DFT results

[r2SCAN meta-GGA] Ir2AuZn3 (No. 123), (101) face, 11.6 Å thick: surface energy γ = 1.91 J/m²
[GGA-PBEsol] Y2NiZnO6 (No. 148), (11-20) face, 5.4 Å thick: valence band maximum below the vacuum level = 6.05 eV
[HSE06 hybrid DFT] Y2ScRh3, (010) film, about 14 Å thick ({110} on the underlying cubic axes), with Pt for the outermost Rh: calculated energy band gap = 0.00 eV
[MACE-MPA-0 (machine-learned potential)] ScFeSi (I4/mmm), (100) surface, 3.8 Å film: surface energy γ = 1.81 J/m²
[HSE06 hybrid DFT] TaVGe (Pnma): DOS near E_F (about ±0.4 eV) = 0.296 states/eV per atom, Voigt–Reuss–Hill shear modulus = 114.8 GPa, E_Hill = 291.8 GPa, Poisson's ratio (Hill) = 0.271
[GGA-PBEsol] CsZnBr3 (No. 12), (110) face, 7.7 Å thick: valence band maximum below the vacuum level = 6.39 eV
[r2SCAN meta-GGA] SrNiSnGe2 (No. 107): DOS near E_F (about ±0.4 eV) = 0.353 states/eV per atom
[r2SCAN meta-GGA] MgHf4InN2 (No. 187): DOS near E_F (about ±0.2 eV) = 0.403 states/eV per atom
[r2SCAN meta-GGA] BaMnPF (No. 129), (100) face, 3.9 Å thick: DOS near E_F (about ±0.2 eV) = 0.232 states/eV per atom, spin polarisation in the vicinity of the Fermi level = -12.67 %, maximum site-projected spin moment = 3.634 μB
[rMS-RPBEl] W3Si4 (I4/mmm), Zn substituting for Si (10-fold site), 12.5% Zn: DOS near E_F (about ±0.4 eV) = 0.291 states/eV per atom
[r2SCAN meta-GGA] Sr3Si5 (P31m), Sn substituting for Si (8-fold site), 1 in 15: lattice parameter along the a axis = 7.230 Å, unit-cell edge length c = 4.576 Å, average bond length at the dopant site (2 nearest neighbors) = 2.629 Å, relative change in volume per atom = 2.079 %
[r2SCAN meta-GGA] MgFeO2 (P4/mmm): D_calc = 4.875 g/cm^3, mean nearest-neighbour distance = 2.110 Å, average bond length from Fe to its 6 closest atoms = 2.122 Å, average bond length from Mg to its 6 closest atoms = 2.122 Å